Computed values

crystal	symmetry	system	theory	remark	total magnetic moment per atom [μB/atom]
Co1 Ni8 Ru3	Pmmm, no. 47	-	DFT (PBE)	-	0.3
Al5 Co3 Rh2	P-6m2, no. 187	-	DFT-LDA	-	0.5
Co1 Cu1 Ni2	F-43m, no. 216	-	AM05	-	0.6
W3Co3Ge2Si	P-62m	-	DFT (PBEsol)	-	0.2
Ag1 Cr1 Se1 Te1	R3m, no. 160	at a pressure of 4 GPa	RPBE	-	0.8
Mo1 Nb1 O5	Amm2, no. 38	(001)-plane biaxial strain: -2.25%, cell clamped out of plane	DFT (PBE)	doubtful	0.0
Co3 Pd1	P-3m1, no. 164	[0001] axis strained uniaxially by -1.5%	DFT (PBEsol)	doubtful	1.3
Ni2 Rh1	P-3m1, no. 164	-	r2SCAN+rVV10	-	0.7
Cu1 Fe1 Y1	Imma, no. 74	-	DFT (PBEsol)	-	0.4
Mn2 O5 Sr1	C2, no. 5	-	r2SCAN meta-GGA	-	0.8
EuTe	Fm-3m	+1% uniaxial strain along [111]	DFT (PBEsol)	-	3.5
Fe2 Ni4 Pd1 Pt1	Pmmm, no. 47	(001)-plane biaxial strain: +2%, cell clamped out of plane	DFT (PBEsol)	-	1.2
A-type dieuropium trioxide	P-3m1, no. 164	with the lattice vectors of Pr$_{2}$O$_{3}$	DFT (PBEsol)	-	2.4
F12 Mn1 Sb2	-	two-dimensional (2D) nanosheet	r2SCAN meta-GGA	-	0.3
B3 Co4	C2/c, no. 15	[100] axis strained uniaxially by +0.5%	DFT (PBEsol)	-	0.1
Ag2MnSiO4	Pmn21	-	r2SCAN meta-GGA	-	0.6